Calculated properties

Q: What does LAK give for Ta6NbC7 [No. 166]?
A: The density of electronic states g(E) within roughly 0.4 eV on either side of the Fermi level is 0.303 states/eV per atom.

Task: estimate the DFT-PBE result for zeta-Fe2N-type tungsten hemicarbide (-2.4% biaxial strain in the (001) plane).
Answer: density of electronic states g(E) within roughly 0.4 eV on either side of the Fermi level 0.467 states/eV per atom, strain-induced change in total energy 28.80 meV atom⁻¹ and mean in-plane stress (negative in compression) -15.67 GPa